DFT results

* NpSr$_2$KCl$_8$ [P2/m, no. 10]: r2SCAN+U mean Bader basin volume (K) 21.3 Å³, mean Bader basin volume (Sr) 19.6 Å³, mean Bader basin volume (Np) 21.4 Å³, mean Bader basin volume (Cl) 37.6 Å³
* Sn$_4$In$_2$Zn$_2$Ba$_3$ [P$\bar{3}$m1, no. 164]: r²SCAN mean Bader basin volume (Ba) 30.1 Å³, mean Bader basin volume (Zn) 24.6 Å³, mean Bader basin volume (In) 29.0 Å³, mean Bader basin volume (Sn) 40.0 Å³
* K$_3$CmF$_8$ [I4/mmm, no. 139]: r²SCAN mean Bader basin volume (K) 18.7 Å³, mean Bader basin volume (Cm) 13.8 Å³, mean Bader basin volume (F) 15.5 Å³
* LaSiP$_3$ [Pna2$_1$, no. 33]: r²SCAN mean Bader basin volume (La) 21.6 Å³, mean Bader basin volume (Si) 8.4 Å³, mean Bader basin volume (P) 26.9 Å³
* Rh$_5$Ru [P4/mmm, no. 123]: r²SCAN mean Bader basin volume (Ru) 13.3 Å³, mean Bader basin volume (Rh) 13.8 Å³
* Ta$_6$ZrC$_3$S$_6$ [C2/m, no. 12]: r²SCAN mean Bader basin volume (Zr) 13.2 Å³, mean Bader basin volume (Ta) 11.8 Å³, mean Bader basin volume (C) 11.7 Å³, mean Bader basin volume (S) 22.8 Å³
* NiN$_4$H$_{10}$S$_2$O$_8$ [P$\bar{1}$, no. 2]: r2SCAN+U+rVV10 mean Bader basin volume (Ni) 8.9 Å³, mean Bader basin volume (N) 10.9 Å³, mean Bader basin volume (H) 2.5 Å³, mean Bader basin volume (S) 3.6 Å³, mean Bader basin volume (O) 15.0 Å³
* Mn$_4$GeC$_2$As [P$\bar{6}$m2, no. 187]: r²SCAN mean Bader basin volume (Mn) 9.1 Å³, mean Bader basin volume (Ge) 17.4 Å³, mean Bader basin volume (C) 10.0 Å³, mean Bader basin volume (As) 17.5 Å³
* Zn$_2$IrZr [Pmmn, no. 59]: r²SCAN mean Bader basin volume (Zr) 13.1 Å³, mean Bader basin volume (Ir) 22.6 Å³, mean Bader basin volume (Zn) 13.6 Å³
* CrHgKF$_6$ [P$\bar{3}$1c, no. 163]: r2SCAN+U mean Bader basin volume (K) 20.7 Å³, mean Bader basin volume (Hg) 19.8 Å³, mean Bader basin volume (Cr) 7.5 Å³, mean Bader basin volume (F) 16.4 Å³
* PtPd$_3$Ca$_2$ [R$\bar{3}$m, no. 166]: r²SCAN mean Bader basin volume (Ca) 13.4 Å³, mean Bader basin volume (Pd) 20.6 Å³, mean Bader basin volume (Pt) 23.8 Å³
* SnIn$_2$Ba [P2$_1$/m, no. 11]: r²SCAN mean Bader basin volume (Ba) 31.1 Å³, mean Bader basin volume (In) 33.1 Å³, mean Bader basin volume (Sn) 35.1 Å³